DFT results

gallium(III) nitride, Ag interstitial defect (Ag(i)), charge +2, spin 1/2, about Cs symmetry, nucleus: Ga with 4 N at 1.90 to 1.95 Å, 1.9 Å from the atom with the most spin
functional: r2SCAN on HSE06 geometries
C_Q(⁶⁹Ga): 16.6 MHz
Voronoi atomic spin population ρ: -0.006 electrons